formula  space group  case  functional  remark  result
orthorhombic Ge3 Hf1 Pd3 Sc2  Amm2, #38  -  r2SCAN+SOC  -  density of states within about 0.2 eV of the Fermi energy 0.563 states/eV per atom
orthorhombic Co5 Mo1 Ti6(001)  Immm, #71  film thickness 6.3 Å  DFT (PBEsol)  doubtful  density of states within about 0.2 eV of the Fermi energy 0.764 states/eV per atom
SrCuMnGe2  I-4m2  -  DFT (r2SCAN)  -  density of states within about 0.2 eV of the Fermi energy 0.299 states/eV per atom; spin polarisation near the Fermi level 9.95 %; maximum local spin moment 3.735 μB
tetragonal Ag1 Cu2 Ni1(100)  I4/mmm, #139  film thickness 9.3 Å  DFT-LDA  -  density of states within about 0.2 eV of the Fermi energy 0.557 states/eV per atom
tetragonal Al1 Fe5 V4(110)  P4/mmm, #123  film thickness 6.0 Å  r2SCAN+rVV10  doubtful  density of states within about 0.2 eV of the Fermi energy 0.811 states/eV per atom; spin polarisation near the Fermi level -24.34 %; maximum local spin moment 2.661 μB
Ag1 Au6 In2  -  (100)-oriented film, about 9 Å thick, with cadmium in place of the outermost indium  DFT (PBEsol)  doubtful  density of states within about 0.2 eV of the Fermi energy 0.331 states/eV per atom
In1 Pd1 Pt1 Y1  -  (110)-oriented film, about 12 Å thick, with gallium in place of the outermost indium  DFT (PBEsol)  -  density of states within about 0.2 eV of the Fermi energy 0.565 states/eV per atom
CoPdNi3  Cm  (010) surface, 5.1 Å film  DFT (PBEsol)  -  density of states within about 0.2 eV of the Fermi energy 1.580 states/eV per atom; spin polarisation near the Fermi level -81.28 %; maximum local spin moment 2.042 μB
monoclinic Co4 Ir1 Rh2(100)  C2/m, #12  film thickness 4.2 Å  DFT (PBEsol)  -  density of states within about 0.2 eV of the Fermi energy 1.356 states/eV per atom; spin polarisation near the Fermi level -30.33 %; maximum local spin moment 1.885 μB
cubic Co1 Rh1 Ta1 Zn1(110)  F-43m, #216  film thickness 8.5 Å  DFT-LDA  -  density of states within about 0.2 eV of the Fermi energy 0.628 states/eV per atom; maximum local spin moment 0.000 μB
tetragonal Co4 Hf5 Pd1(110)  P4/mmm, #123  film thickness 8.8 Å  vdW-DF2  -  density of states within about 0.2 eV of the Fermi energy 0.811 states/eV per atom; spin polarisation near the Fermi level 13.45 %; maximum local spin moment 0.676 μB
monoclinic Nb6 Ta2 Ti1(001)  C2/m, #12  film thickness 15.1 Å  hybrid DFT (HSE06)  -  density of states within about 0.2 eV of the Fermi energy 1.046 states/eV per atom
monoclinic Ir1 Ni1 Se4  C2/m, #12  -  r2SCAN+rVV10  -  density of states within about 0.2 eV of the Fermi energy 0.366 states/eV per atom
orthorhombic Ag1 Rh2 Zn3(010)  Cmmm, #65  film thickness 6.3 Å  hybrid DFT (HSE06)  -  density of states within about 0.2 eV of the Fermi energy 0.215 states/eV per atom
orthorhombic Au1 Ba3(110)  Cmcm, #63  film thickness 8.4 Å  TM  -  density of states within about 0.2 eV of the Fermi energy 1.462 states/eV per atom
orthorhombic In1 Mg1 Sc3(001)  Cmcm, #63  film thickness 9.3 Å  vdW-DF3-opt1  -  density of states within about 0.2 eV of the Fermi energy 1.386 states/eV per atom
Y3Pt2AuZn3  -  (10-10) film, about 13 Å thick  hybrid DFT (HSE06)  -  density of states within about 0.2 eV of the Fermi energy 0.547 states/eV per atom
hexagonal Mo1 Si1 Ti1(10-10)  P-62m, #189  film thickness 5.9 Å  hybrid DFT (HSE06)  -  density of states within about 0.2 eV of the Fermi energy 0.570 states/eV per atom
Heusler ScAu2Al(110)  -  film thickness 6.9 Å  DFT (r2SCAN)  doubtful  density of states within about 0.2 eV of the Fermi energy 0.493 states/eV per atom
monoclinic Ag1 Bi1 Cl6 Cs1(100)  C2, #5  film thickness 3.6 Å  hybrid DFT (HSE06)  doubtful: the average over energy may be far from the value at the Fermi level itself, and can even change the other way  density of states within about 0.2 eV of the Fermi energy 0.626 states/eV per atom
NiAuSn2  Pmmn  (100) surface, 7.7 Å film  mTASK  -  density of states within about 0.2 eV of the Fermi energy 0.452 states/eV per atom
rhombohedral C3 Si4 Sn1(11-20)  R3m, #160  film thickness 6.6 Å  DFT (r2SCAN)  -  density of states within about 0.2 eV of the Fermi energy 0.129 states/eV per atom
tetragonal Au2 Ba1 Mg1 Zn1  I-4m2, #119  -  DFT (r2SCAN)  -  density of states within about 0.2 eV of the Fermi energy 0.401 states/eV per atom
trigonal Au1 Pt2 Zn7(11-20)  P3m1, #156  film thickness 4.3 Å  vdW-DF3-opt1  doubtful  density of states within about 0.2 eV of the Fermi energy 0.351 states/eV per atom
ZrGe  Cmcm  -  hybrid DFT (HSE06)  -  density of states within about 0.2 eV of the Fermi energy 0.283 states/eV per atom; average electron speed at the Fermi level 4.463 10⁵ m/s
orthorhombic Cu1 Pd2 Zr1(001)  Pmmn, #59  film thickness 9.7 Å  hybrid DFT (HSE06)  -  density of states within about 0.2 eV of the Fermi energy 0.453 states/eV per atom
orthorhombic Co1 Fe2 Ni3  Cmmm, #65  -  DFT-LDA  -  density of states within about 0.2 eV of the Fermi energy 0.835 states/eV per atom; spin polarisation near the Fermi level -57.90 %; maximum local spin moment 2.627 μB
tetragonal Ca4 Pd5 Zr1  P4/mmm, #123  -  rev-vdW-DF2  doubtful  density of states within about 0.2 eV of the Fermi energy 0.408 states/eV per atom
tetragonal Ag1 Pd1 Si2 Sr1(100)  I-4m2, #119  film thickness 4.3 Å  DFT (r2SCAN)  -  density of states within about 0.2 eV of the Fermi energy 0.418 states/eV per atom
Nb8 Pd1  -  (001)-oriented film, ~14 Å thick ({110} of the parent cubic lattice), outermost Nb replaced by Zr  MS-B86bl  -  density of states within about 0.2 eV of the Fermi energy 1.391 states/eV per atom
CrB-type YSi(001)  -  film thickness 11.4 Å  v2-sregTM  -  density of states within about 0.2 eV of the Fermi energy 0.517 states/eV per atom
trigonal F6 Li1 Sr1 Zn1(11-20)  P312, #149  film thickness 7.7 Å  DFT-LDA  -  density of states within about 0.2 eV of the Fermi energy 0.883 states/eV per atom